{"compound": "SrNa₂SiSe₄", "space_group": "I4̄2m", "method": "HSE06", "computed direct band gap [eV]": 3.362}
{"compound": "MgCs₂Ge", "space_group": "Cmcm", "method": "SOGGA", "computed direct band gap [eV]": 0.162}